r2SCAN+rVV10 predicts that Ba₂PaScAs₄ (space group P2/m, monoclinic) has a m*_h (10° off [101]) of 0.20 m_e, an effective mass of holes in the b direction of 0.46 m_e and a m*_h (5° off [101̄]) of 1.5 m_e.

r2SCAN+rVV10 gives Ba₂ThPuS₆ (space group P2₁/c, monoclinic) an absolute value of the nuclear quadrupole coupling constant of thorium of 316 MHz and a highest NQR transition frequency for Th of 89.2 MHz.

r²SCAN predicts that Mg₅PdZn₂ (space group I4/mcm, tetragonal) (remark: metallic, and in good metals electrons carry most of the heat) has a ratio of bulk to shear moduli (K/G) of 2.21, a longitudinal speed of sound of 4.81 km s⁻¹, a speed of sound (transverse waves) of 2.56 km s⁻¹, a v_m of 2.86 km s⁻¹, a Debye temperature of 321 K and a minimum lattice thermal conductivity κ_min of 0.79 W m-1 K-1.

r²SCAN gives K₃Y(BO₃)₂ (space group P3̄m1, trigonal) an ab-plane hole mass of 1.4 m_e.